DFT results

molybdenum diselenide, isolated sheet
functional: HSE06
EA: 3.64 eV

CaMg14W (P-6m2, No. 187)
functional: LDA
volume per atom: 21.2 Å^3/atom

SnGeO3 (Amm2, No. 38)
functional: LDA
CBM effective mass: 0.37 mₑ

Hf5SnN6 (C2/m, No. 12), under biaxial strain of +1.2% in the (010) plane
functional: MACE-MPA-0 (machine-learned potential)
volume per atom: 12.3 Å^3/atom